First-principles data

[r²SCAN+U] MoLa2O5 (I4/m): slope of Eg versus pressure = -8.3 meV/GPa, calculated slope of Eg versus the natural logarithm of volume = 1.13 eV, calculated direct band gap deformation potential ∂Eg,dir/∂ln V = 1.20 eV, d ln μ/d ln V of the magnetic moment μ = 0.10, hydrostatic bulk modulus = 136 GPa
[DFT (r2SCAN)] ZrAg2SrF8 (Pmmm): slope of Eg versus pressure = -12.3 meV/GPa, calculated slope of Eg versus the natural logarithm of volume = 0.89 eV, calculated direct band gap deformation potential ∂Eg,dir/∂ln V = 0.99 eV, hydrostatic bulk modulus = 72.2 GPa
[DFT (r2SCAN)] PdAg3F6 (Fmmm): slope of Eg versus pressure = -9.7 meV/GPa, calculated slope of Eg versus the natural logarithm of volume = 0.51 eV, calculated direct band gap deformation potential ∂Eg,dir/∂ln V = 0.45 eV, d ln μ/d ln V of the magnetic moment μ = -0.20, hydrostatic bulk modulus = 53.2 GPa
[DFT (r2SCAN)] ErBO3 (C2/c) (remark: 4f levels left out): slope of Eg versus pressure = 24.6 meV/GPa, calculated slope of Eg versus the natural logarithm of volume = -4.58 eV, calculated direct band gap deformation potential ∂Eg,dir/∂ln V = -4.73 eV, hydrostatic bulk modulus = 186 GPa
[r²SCAN+rVV10] Ge3SiTe4 (Pmn21): slope of Eg versus pressure = -178 meV/GPa, calculated slope of Eg versus the natural logarithm of volume = 6.36 eV, calculated direct band gap deformation potential ∂Eg,dir/∂ln V = 6.39 eV, hydrostatic bulk modulus = 35.8 GPa
[DFT (r2SCAN)] KLiTmF5 (P21/c) (remark: 4f levels left out): slope of Eg versus pressure = 118 meV/GPa, calculated slope of Eg versus the natural logarithm of volume = -7.00 eV, calculated direct band gap deformation potential ∂Eg,dir/∂ln V = -6.47 eV, hydrostatic bulk modulus = 59.4 GPa
[r²SCAN+rVV10] C2H8Br3CdN (P21/c): slope of Eg versus pressure = 33.8 meV/GPa, calculated slope of Eg versus the natural logarithm of volume = -0.46 eV, calculated direct band gap deformation potential ∂Eg,dir/∂ln V = -0.46 eV, hydrostatic bulk modulus = 13.6 GPa
[r²SCAN+rVV10] In2PrCl5 (Pnma) (remark: 4f levels left out): slope of Eg versus pressure = -191 meV/GPa, calculated slope of Eg versus the natural logarithm of volume = 4.46 eV, calculated direct band gap deformation potential ∂Eg,dir/∂ln V = 4.64 eV, hydrostatic bulk modulus = 23.3 GPa